According to r²SCAN+SOC, ZrV4W (F-43m) has an electronic DOS in a window of about ±0.2 eV centered on the Fermi energy of 1.396 states/eV per atom.

According to r²SCAN, Mo2 Nb1 V1 (F$\bar{4}$3m) has an electronic DOS in a window of about ±0.2 eV centered on the Fermi energy of 0.731 states/eV per atom, a mean Fermi velocity ⟨v$_F$⟩ of 6.246 10⁵ m/s, an orientationally averaged unscreened plasma frequency of 7.542 eV and a mean ρ$_0$ × λ over crystal directions of 6.635 10⁻¹⁶ Ω m².

According to HSE, Zr3AgZn2 (P4/mmm) has an electronic DOS in a window of about ±0.2 eV centered on the Fermi energy of 0.489 states/eV per atom, a VRH shear modulus G of 39.97 GPa, a Hill-averaged Young's modulus of 107.0 GPa, an elastic constant C$_{11}$ of 136.1 GPa, an elastic constant C$_{12}$ of 95.38 GPa and an elastic constant C$_{13}$ of 98.13 GPa.

According to GGA-PBEsol, Ga2 Ge1 Mg1 (P4/mmm) has an electronic DOS in a window of about ±0.2 eV centered on the Fermi energy of 0.424 states/eV per atom, a VRH shear modulus G of 10.05 GPa, a Hill-averaged Young's modulus of 28.56 GPa, an elastic constant C$_{11}$ of 68.50 GPa, an elastic constant C$_{12}$ of 52.79 GPa and an elastic constant C$_{13}$ of 57.92 GPa.

According to DFT-LDA, C1 Hf2 N1 (Pnnm) has an electronic DOS in a window of about ±0.2 eV centered on the Fermi energy of 0.326 states/eV per atom.

According to HSE, La2NiAg (R3m) has an electronic DOS in a window of about ±0.2 eV centered on the Fermi energy of 0.717 states/eV per atom and a mean Fermi velocity ⟨v$_F$⟩ of 3.666 10⁵ m/s.

At the HSEsol level, Ni2 Si2 Ta1 (I4/mmm) shows an electronic DOS in a window of about ±0.2 eV centered on the Fermi energy of 0.257 states/eV per atom.

At the HSEsol level, Al1 C2 In1 Zr4 (P$\bar{6}$m2) shows an electronic DOS in a window of about ±0.2 eV centered on the Fermi energy of 0.233 states/eV per atom.

At the r²SCAN level, Al1 Sc2 Zr1 (P4/mmm) shows an electronic DOS in a window of about ±0.2 eV centered on the Fermi energy of 0.816 states/eV per atom, a mean Fermi velocity ⟨v$_F$⟩ of 3.098 10⁵ m/s, an orientationally averaged unscreened plasma frequency of 3.738 eV, an in-plane Drude plasma frequency of 4.133 eV, an intraband plasma energy for polarisation parallel to the c axis of 2.785 eV and a mean ρ$_0$ × λ over crystal directions of 14.10 10⁻¹⁶ Ω m².

At the r²SCAN level, Ta3W2Mo (P4/mmm) shows an electronic DOS in a window of about ±0.2 eV centered on the Fermi energy of 0.733 states/eV per atom, an orientationally averaged unscreened plasma frequency of 7.712 eV, an in-plane Drude plasma frequency of 7.912 eV, an intraband plasma energy for polarisation parallel to the c axis of 7.293 eV, a mean ρ$_0$ × λ over crystal directions of 6.635 10⁻¹⁶ Ω m² and an in-plane ρλ product of 6.327 10⁻¹⁶ Ω m².

According to TM, Fe1 V3 (Pm$\bar{3}$n) (-2.25% (001) biaxial strain, out-of-plane dimension fixed) has an electronic DOS in a window of about ±0.2 eV centered on the Fermi energy of 0.765 states/eV per atom, a strain-induced change in total energy of 20.88 meV atom⁻¹ and a half-trace of the in-plane stress tensor (compression negative) of -13.36 GPa.

According to HSE, Ge1 Pb4 Sn3 (Cmm2) ([001] axis strained by +3.6%, remaining dimensions unchanged) has an electronic DOS in a window of about ±0.2 eV centered on the Fermi energy of 0.139 states/eV per atom, a strain-induced change in total energy of 7.579 meV atom⁻¹ and a uniaxial stress σ (positive in tension) of 1.752 GPa.

At the WC level, Al3TiRh4 (P4/mmm) (on the lattice of Mg3TiRh4) shows an electronic DOS in a window of about ±0.2 eV centered on the Fermi energy of 0.611 states/eV per atom.

According to HSE06+D3(BJ), Hf1 Se2 Te2 Zr1 (C2/m) has an electronic DOS in a window of about ±0.2 eV centered on the Fermi energy of 0.088 states/eV per atom.

At the rVV10 level, Ag2 Ga2 S1 Se3 (R3m) shows an electronic DOS in a window of about ±0.2 eV centered on the Fermi energy of 0.707 states/eV per atom.

At the DFT-LDA level, Ag3 In1 Sr2 (Cm) (at 3 GPa) shows an electronic DOS in a window of about ±0.2 eV centered on the Fermi energy of 0.581 states/eV per atom.